Computed values

According to DFT-r2SCAN, a free-standing wire, 1.53 nm across and running along [110], of IrAl (Pm-3m) (58 atoms per repeat, as Al29Ir29, 300 K, current along the wire, by projection on atomic spheres) (remark: magnetic here, unlike the bulk, perhaps spuriously; functionals differ widely on its moments; its moments gain little, and may vanish with more k-points; the k-mesh may miscount a channel) has a share of the ballistic conductance (on the undercoordinated atoms) of 76.0 %.
According to DFT-r2SCAN, a free-standing 1.77 nm thick (110) film of Cu (Fm-3m) (14 atomic layers, 300 K, current along [1-10], by projection on atomic spheres) has a share of the ballistic conductance (layer 7 from the top) of 7.3 %.
According to DFT-r2SCAN, a free-standing (100) nanofilm (thickness 0.45 nm) of NiSi2 (Fm-3m) (3 atomic layers, both faces Si-terminated, 300 K, current along [011], by projection on atomic spheres) has a share of the ballistic conductance (layer 1 from the top, Si) of 30.9 % and a share of the ballistic conductance (layer 2 from the top, Ni) of 38.2 %.
According to DFT-r2SCAN, a free-standing (001) nanofilm (thickness 0.39 nm) of MoSi2 (I4/mmm) (3 atomic layers, both faces Si-terminated and cut 1.29 Å above the next Mo layer, 300 K, current along [010], by projection on atomic spheres) (remark: the relaxation wasn't fully converged; magnetic here, unlike the bulk, perhaps spuriously; functionals differ widely on its moments) has a share of the ballistic conductance (layer 1 from the top, Si) of 14.0 % and a share of the ballistic conductance (layer 2 from the top, Mo) of 72.1 %.